Formula & Symmetry & Case & Method & Remark & Classical electron-capture energy barrier from the crossing of the configuration-coordinate curves, initial charge +3 [eV] & Marcus activation energy for electron capture by the defect in charge state +3 [eV] & Classical activation energy for hole capture at charge +2, from the CC diagram [eV] & Hole capture barrier from Marcus theory (initial charge state +2) [eV] \\
\hline
InGaZnO4 & P2/m & W on In's site, with its cations ordered, on the In site with 6 O neighbours at a mean 2.19 Å, net spin 0 μB at charge +3 and 1 μB at charge +2 & HSE06 hybrid DFT & such barriers missed their lab check, and real ones can be far lower & 0.02 & 0.01 & 0.50 & 0.19 \\